First-principles data

reaction Mo(CH3C(O)CC(CH3)O)(acac)* → Mo(acac)* + CH3C(O)CC(CH3)O* on Mo(110) precovered with 11.4 O per nm², 1.75 nm² cell, acac: acetylacetonate / optB88-vdW//rev-vdW-DF2 (remark: the same calculation in rev-vdW-DF2 missed its lab check on clean surfaces' barriers; the layer has a lower arrangement that the search missed; the layer rearranges into a higher form than its reference, and a lower one may exist; the barrier may be too low, as DFT didn't follow the whole path) / reverse barrier referenced to the products adsorbed separately: 2.85 eV